First-principles data

[r²SCAN] MgHfPdCu in F-43m: volume-specific absorption cross-section σ_abs/V of a small sphere in H₂O (400–700 nm) = 25 μm²/μm³, volume-specific absorption cross-section σ_abs/V of a small sphere in H₂O (700–1350 nm) = 6.2 μm²/μm³
[r²SCAN] Sr3Zr2O7 in I4/mmm: conduction-band effective mass parallel to the ab plane = 0.38 mₑ, c-axis electron effective mass = 49 mₑ
[r²SCAN] SrPtSn in P-62m: mean Bader effective charge Q_B of Sr = 1.36 e, mean Bader effective charge Q_B of Pt = -1.43 e, mean Bader effective charge Q_B of Sn = 0.07 e
[r2SCAN shifted to the HSE06 gap] Rb2CdNp3O12 in C2/c: refractive index n (λ → ∞) = 1.96, electronic dielectric constant = 3.84, 589 nm refractive index = 2.02, birefringence in the long-wavelength limit = 0.034, birefringence (λ = 589 nm) = 0.066, Abbe's number = 19
[r²SCAN] Hf2TiRh in P4/mmm: mean Bader effective charge Q_B of Hf = 0.73 e, mean Bader effective charge Q_B of Ti = 0.37 e, mean Bader effective charge Q_B of Rh = -1.82 e
[r²SCAN] La6Cu6O17 in C2/m: elastic stiffness C11 = 190 GPa, elastic stiffness C12 = 89.3 GPa, elastic stiffness C13 = 83.9 GPa, elastic stiffness C22 = 231 GPa, elastic stiffness C23 = 89.7 GPa, elastic stiffness C33 = 201 GPa
[r2SCAN+rVV10] Na4Y3PaSe8 in R-3m: volume = 25.3 Å^3/atom
[r²SCAN] La3Fe2Si4 in C2/m: mean combined spin moment of each Fe atom and the polarization it induces = 2.25 μ_B
[r²SCAN] YbAg in Pnma: number of 5d electrons per ytterbium atom in filled states = 1.7, occupied Yb 5d band centre relative to E_F = -2.32 eV, number of 4f electrons per ytterbium atom in filled states = 13.8, occupied Yb 4f band centre relative to E_F = -0.31 eV, number of 4d electrons per silver atom in filled states = 9.8, occupied Ag 4d band centre relative to E_F = -5.33 eV
[r²SCAN] Ti4Ir5Al in P4/mmm: nearest-neighbour bond length d(Ir–Al) = 2.66 angstrom, nearest-neighbour bond length d(Ti–Ir) = 2.67 angstrom
[r²SCAN] NiRu2Ir2 in C2/c: volume = 13.3 Å^3/atom
[r²SCAN] Sr2Cu(BO3)2 in P21/c: saturation magnetization = 0.086 T
[r²SCAN] Y3CoRu2 in P4/mmm: average Bader volume of Y = 14.8 Å3, average Bader volume of Co = 22.1 Å3, average Bader volume of Ru = 25.2 Å3
[r²SCAN] LaCu2GaP in I4mm: volume-specific absorption cross-section σ_abs/V of a small sphere in H₂O (400–700 nm) = 14 μm²/μm³, volume-specific absorption cross-section σ_abs/V of a small sphere in H₂O (700–1350 nm) = 6.3 μm²/μm³
[r²SCAN] KMg3In2 in Immm: CIELAB lightness = 83, CIE 1976 a* coordinate = -2, colour coordinate b* = -3, metric chroma C*_ab = 4
[r²SCAN] Ho3CuGeS7 in P6_3: nearest-neighbour bond length d(Ge–S) = 2.20 angstrom, nearest-neighbour bond length d(Cu–S) = 2.22 angstrom, nearest-neighbour bond length d(Ho–S) = 2.72 angstrom